When charge-compensated Gd-doped tetragonal HfO2 (P42/nmc) with Gd on 6.25% of cation sites and vacancies on 1.56% of O sites (lattice-matched to the polar phase's (001) plane under -1% biaxial strain, own minimum-energy orientation, cation disorder from a single Hf30Gd2O63 SQS) is calculated with HSE06 on r2SCAN+rVV10 geometries (remark: not checked against measurements; the tetragonal cell is distorted, and is tetragonal only on average; the atoms moved further after the cell was relaxed, which leaves some stress; 4f levels left out), the calculated band gap (counting any defect levels) is 6.17 eV.
We ran HSE06-D3(BJ)//r2SCAN+rVV10 with a ωB97M-V cluster correction on the etch step (*O)2TiF2 + H2O(g) → (*O)TiF2(OH) + *OH (H2O breaking the Ti-O back bond; once the site has reacted with 1 HF; Ti in place of the reacting Si atom; the site also has a dative bond to *OH) on α-cristobalite SiO2(101) surface with 4.9 single silanols/nm² (1.63 nm² slab model) (remark: r2SCAN+rVV10 missed its lab check on barriers) and found that its activation barrier (from the adsorbed state) is 0.97 eV, its transition-state energy (relative to the separated reactants) is 0.29 eV and its reverse barrier is 0.20 eV.
We ran DFT (r2SCAN) on an O atom (bonded to 1 In, 1 Ga and 2 Zn; 3.49 Å from the defect) at interstitial H (charge -1; as H on metal; nearest metals Zn at 1.7 Å, In at 2.3 Å, In at 2.4 Å, In at 2.5 Å and In at 3.0 Å) in amorphous oxide with a metal composition of In:Ga:Zn = 4:1:1 (remark: not checked against measurements; a learned potential made the glass; usually not the lowest form at this charge; includes a lasting rearrangement of the glass; without the cell's charged background, about 0.2 eV higher per unit of positive charge; with the core hole its sign may differ) and found that its initial-state O 1s binding-energy shift (relative to its element's mean in the defect-free film) is 0.12 eV and its initial-state O 1s binding-energy shift (relative to the same atom without the defect) is -0.10 eV.
When ML WS2 atop polar ML CuInP2S6 (2×2/1×1 stacking, polar layer strained to match, polarization pointing toward WS2 on its Cu side) is calculated with rev-vdW-DF2 (remark: not checked against measurements), the valence band offset (WS2's edge minus the polar layer's) is 0.246 eV, the valence band edge of WS2 relative to the vacuum below the polar layer is -6.348 eV, the conduction band offset (WS2's edge minus the polar layer's) is 0.788 eV and the conduction band edge of WS2 relative to the vacuum below the polar layer is -4.460 eV.
We ran PBEsol on HSE06 geometries on the O-O pair (O_i–O_i) in β-silicon nitride (charge -1, spin 1/2, about C1 symmetry, nucleus: N with 1 N at 1.36 Å and 2 Si at 1.71 to 2.14 Å, part of the defect and with the most spin) and found that its isotropic ¹⁴N hyperfine coupling a is 30.5 MHz, its axial ¹⁴N hyperfine coupling b (A∥ = a + 2b) is 32.5 MHz, its quadrupole coupling eQVzz/h of ¹⁴N is -4.15 MHz and its net spin on the atom (in its Voronoi cell) is 0.582 electrons.
We ran r2SCAN+rVV10 on NH3 adsorbed on θ-TaN(0001) terminated by a complete layer of NH at the sites of the next N (molecular adsorbate, areal density 1.12 nm⁻²) (remark: not checked against measurements; an idealized termination) and found that its adsorption energy (negative if bound) is -0.23 eV.
When Co diffusion via vacancies in niobium nitride (NbN) (#187) (substituting for Nb, as a complex with a vacant Nb site) is calculated with RPBE on r2SCAN geometries, the magnetic moment of Co (in the lowest state) is 0.0 μB.
We ran a mean-field microkinetic model on r2SCAN+rVV10//rev-vdW-DF2 (worse than guessing on published processes) on thermal ALD of NiSi on Ni/Si-terminated NiSi(111) from NiCl2, then SiCl4, then H2 (doses: 10 Pa for 2 s then 100 Pa for 10 s then 100 Pa for 10 s, with 5 s purges) (remark: this model missed its lab check; growth from the precursor alone may be false; no growth of NiSi, with solid NiCl2 favoured; that may be false, as this functional puts deposition too far uphill) and found that its net Ni growth per cycle (100 °C) is 0.00 atoms/nm² and its net Si growth per cycle (100 °C) is 0.00 atoms/nm².
We ran harmonic transition-state theory on RPBE//rev-vdW-DF2 on the reaction Al(Me-amd)Cl* → AlCl* + Me-amd* on Al-terminated θ-CuAl2(001) (Me-amd: N,N'-dimethylacetamidinate) (remark: the saddle has no imaginary mode on a rigid slab) and found that its log10 of the forward rate constant in s⁻¹ (200 °C) is 10.9, its log10 of the forward rate constant in s⁻¹ (300 °C) is 11.5, its log10 of the forward rate constant in s⁻¹ (400 °C) is 11.9 and its log10 of the backward rate constant in s⁻¹ (300 °C, per site at unit coverages) is 10.4.
When the reaction Al(iPr-amd)Cl* → Al(iPr-amd)* + Cl* on Al/Co-terminated CoAl(110) (iPr-amd: N,N'-diisopropylacetamidinate) is calculated with RPBE//rev-vdW-DF2 (remark: this method puts whole depositions too far uphill; the program warned about an electronic state), the reaction energy (each species adsorbed separately) is -0.06 eV.
We ran LAK on r2SCAN geometries on a Ga atom (bonded to 4 O; 3.21 Å from the defect) at interstitial H (charge +1; as a hydroxyl; nearest metals Zn at 2.5 Å, In at 2.7 Å, Ga at 3.2 Å, Ga at 3.4 Å and Zn at 3.5 Å) in reduced-density amorphous InGaZnO4 (ρ = 5.24 g cm⁻³) (remark: such values missed their lab check; a learned potential made the glass) and found that its quadrupole coupling C_Q of ⁷¹Ga is -12.1 MHz.
We ran DFT (PBEsol) on randomly located aluminum vacancy defects (V_Al) in niobium trialuminide (Al3Nb) (#139) (D0₂₂ structure, 3.1 defects per 100 lattice sites, i.e. 4% of the Al sublattice) and found that its typical distance from Nb to the nearest Nb is 3.78 Å, its typical distance from Nb to the nearest Al is 2.68 Å and its typical distance from Al to the nearest Al is 2.69 Å.